Simulation summary

a-InGaZnO₄ (cooling rate 3 K/ps), O atom (bonded to 1 In, 1 Ga and 2 Zn; to 1 In, 1 Ga and 1 Zn without the defect; 3.11 Å from the defect) at an O vacancy holding two H (charge 0; as two H on metals; the missing O was bonded to 1 In, 1 Ga and 1 Zn; nearest metals Zn at 2.1 Å, In at 2.1 Å, Zn at 2.7 Å, Ga at 3.0 Å and Ga at 3.1 Å)
functional: r2SCAN
remark: not checked against measurements; a learned potential made the glass; with the core hole its sign may differ
initial-state oxygen 1s core-electron binding energy minus its mean value in the film without defects: 0.11 eV
O 1s binding energy shift without final-state effects, relative to the same atom in the absence of the defect: -0.16 eV